[r2SCAN+rVV10] bare Mo(110), reaction Ru(tmm)(CO)3 → Ru(tmm)(CO)2* + CO* (Ru(tmm)(CO)3 = tricarbonyl(trimethylenemethane)ruthenium), 1.12 nm² cell: Ru–C separation at the saddle point for the bond that breaks = 2.69 Å, lower bound on the saddle-point imaginary frequency = 153 cm⁻¹